- alpha-quartz SiO2 (space group P3_221), Ga–Cu defect pair (Ga_Si–Cu_i), charge +1, spin 1/2, about C1 symmetry, nucleus: Si with 4 O at 1.59 to 1.64 Å, 2.82 Å from the atom with the most spin: HSE (remark: the isotropic part lacks core polarization) Fermi-contact hyperfine coupling a for silicon-29 2.19 MHz, ²⁹Si dipolar hyperfine coupling T (A∥ = a_iso + 2T) 0.56 MHz
- the aqueous cleavage of the Zr-O bond of Zr(OH)F2-OZr(OH)3 (a cluster model of ZrO2) by HF2⁻, 3 further explicit waters, etchant at 1 mol/L, a path on which the metal first binds the new group: PBE0-D3(BJ)/SMD//B3LYP-D4 (remark: this method missed its lab check; includes the metal's uptake of water; the metal may hold too few waters; forms with a further bridge, which can be much lower, were left out) complexation free energy at 25 °C (reactant complex minus separated reactants) -60.2 kJ mol⁻¹, first transition-state free energy with respect to infinitely separated reactants (zirconium–fluorine bond formation and hydrogen transfer, 25 °C) -43.4 kJ mol⁻¹, ΔG for forming the first intermediate, with the bond unbroken and a new non-water ligand on the metal, from the separate reactants at 25 °C -105.2 kJ mol⁻¹, Gibbs energy of the second transition state relative to the separated reactants (Zr-F forms, Zr-O breaks and H transfer, 25 °C) -72.1 kJ/mol, ΔG of the second intermediate vs. separated reactants (bond intact, new ligand other than H2O on the metal, 25 °C) -131.7 kJ mol⁻¹, ΔG(TS3, Zr–O cleavage) vs. separated reactants at 25 °C -85.4 kJ mol⁻¹
- triclinic ordered GeSe0.75S0.25 (space group P-1), Cl substitutional on Se, chemically ordered alloy, 2i site, 3 Ge neighbors, mean bond length 2.56 Å: HSE (remark: this method missed its lab check) charge-state transition level (1+/1-) under the CBM 0.17 eV
- Pt_5 on clean RuO2(110), unreacted with the surface: r2SCAN+rVV10 (remark: this method missed its lab check; the slab's magnetism may be an artefact) ΔE(upright or heaped − flat-lying) -0.81 eV
- ordered Hf0.5Zr0.5O2 (space group Pc), W substitutional on Hf, polar orthorhombic phase, Hf and Zr in alternate (001) planes, charge 0, spin 1, about C1 symmetry, nucleus: O with 1 W at 2.04 Å, 1 Hf at 2.13 Å and 1 Zr at 2.16 Å, 2.04 Å from the atom with the most spin: HSE a_iso(¹⁷O) 2.14 MHz, ¹⁷O anisotropic hfi parameter (A∥ − a)/2 2.39 MHz, oxygen-17 quadrupole coupling constant (QCC) 2.88 MHz, asymmetry parameter η 0.84, Voronoi spin population of the atom 0.075 electrons, l = 0 projected spin population in the atom's PAW sphere -0.001 electrons
- the reaction 2 NiCp(NO)(g) + 5 [Al(CH3)2Cl]2(g) + 25/2 H2(g) → Ni2Al3(s) + 2 AlCp(g) + 5 Al(CH3)Cl2(g) + 15 CH4(g) + 2 NH3(g) + 2 H2O(g): rev-vdW-DF2 (remark: this method missed its lab check, putting depositions too far uphill) electronic energy change of the reaction, ΔE -10.76 eV, reaction Gibbs energy at 200 °C with all gaseous species at partial pressures of 1 bar -13.25 eV, reaction Gibbs energy at 300 °C with all gaseous species at partial pressures of 1 bar -14.11 eV, reaction Gibbs energy at 400 °C with all gaseous species at partial pressures of 1 bar -14.91 eV
- La/K co-doped perovskite SrHfO3 (1 La_Sr + 1 K_Sr per 8 f.u.), cell relaxed to zero stress, most favorable configuration found, in space group Pm, pseudocubic coordinate system with a ≤ b ≤ c: LDA (remark: the same calculation in r2SCAN+rVV10 missed its lab check) soft-mode frequency ωs in the a direction 128 cm^-1, b-axis soft-mode frequency 202 cm^-1, soft phonon frequency for polarization along c 215 cm^-1, Δε_soft/ε_ion along a 0.12, fraction of the b-axis ionic permittivity due to the soft mode 0.08, soft-mode fraction of the ionic dielectric constant along c 0.11
- ZB ZnO containing 25% sodium and 25% aluminum (cation basis), zero external stress, random alloy modelled by one Zn24Na12Al12O48 SQS: LDA (remark: not checked against measurements) unit-cell parameter a 4.527 Å
- the reaction N2H4* → 2 NH2* on Mo(321) precovered with 1.8 acac per nm², 1.67 nm² cell, acac: acetylacetonate: harmonic transition-state theory on RPBE//rev-vdW-DF2 (remark: the layer has a lower arrangement that the search missed) decadic logarithm of the forward rate coefficient in s⁻¹ at 200 °C 12.6, decadic logarithm of the forward rate coefficient in s⁻¹ at 300 °C 12.8, decadic logarithm of the forward rate coefficient in s⁻¹ at 400 °C 12.9, 300 °C reverse rate constant per site at unit coverages, log10(k/s⁻¹) -17.9
- solute N atom at the [1-10] symmetric tilt CSL boundary Σ19(331) in FCC Cu, Γ = 1/1.11 atoms/nm²: GGA-PBEsol (remark: the same calculation in r2SCAN missed its lab check) solute binding energy at the most stable site relative to an interstitial site in bulk Cu, negative if bound -0.74 eV
- the reactant complex of the gas-phase protolysis RhCl(PF3)2 + (CH3)2NNH2 → Rh(CH3N(CH3)NH)(PF3)2 + HCl, singlet: ωB97X-D3(BJ) hydrogen–chlorine distance for the bond that the reaction forms 2.58 Å, Mayer bond order of the new H–Cl bond made by the reaction 0.04
- outward diffusion of O at the TiN(100) surface, O coverage 1.4 nm⁻², lowest-energy subsurface site (depth ≤ 2.15 Å) → lowest-energy adsorption site: rev-vdW-DF2 + harmonic transition-state theory (remark: not checked against measurements; a host atom moved far off its site) log₁₀ rate constant (s⁻¹) at 200 °C 12.4, log₁₀ rate constant (s⁻¹) at 300 °C 12.5, log₁₀ rate constant (s⁻¹) at 400 °C 12.5
- dissociation equilibrium [Zr(C2H5NO2)(OH)2(H2O)4]²⁺ ⇄ H⁺ + [Zr(C2H4NO2)(OH)2(H2O)3]⁺ + H2O in aqueous medium, ligand, in any protonation state: glycinate: DLPNO-CCSD(T)/CBS//B3LYP-D4 plus ωB97M-V/SMD solvation with no outer waters and a literature proton hydration energy (remark: the same calculation in ωB97M-V/SMD missed its lab check; the method's mean absolute error on like measurements is 4.4 log units) acid dissociation constant (pKa) at 25 °C -1.0
- SiHCl3* → SiCl3* + H* on the Si-terminated CoSi2(111) surface with 3.4 acac/nm² preadsorbed, 1.49 nm² cell, acac: acetylacetonate: harmonic transition-state theory on r2SCAN+rVV10//rev-vdW-DF2 (remark: the same calculation in rev-vdW-DF2 missed its lab check on clean surfaces' barriers; the layer rearranges into a lower form than its reference; the layer has a lower arrangement that the search missed; counts from the reactant's rearranged layer; the barrier may be too low, as DFT didn't follow the whole path; a lower path may have been missed; may be too fast, as any rise to the separated fragments isn't counted) decadic logarithm of the forward rate coefficient in s⁻¹ at 200 °C -11.5, decadic logarithm of the forward rate coefficient in s⁻¹ at 300 °C -7.3, decadic logarithm of the forward rate coefficient in s⁻¹ at 400 °C -4.4
- dissociation of adsorbed NiI2 into NiI* and I* on Al-terminated NiAl(100): RPBE//rev-vdW-DF2 (remark: this method puts whole depositions too far uphill) surface reaction energy ΔE, each adsorbate in its own cell -0.22 eV
- oxygen vacancy with added NH near the interface of monoclinic HfO2(001) on amorphous SiO2, within monoclinic HfO2, 0.7 Å away from interface no. 1: r²SCAN (remark: one site in one model; the passivant doesn't stay bonded at the defect; not checked against measurements) binding energy (positive if bound) relative to a free NH radical (Fermi level at the CBM of monoclinic HfO2) 7.40 eV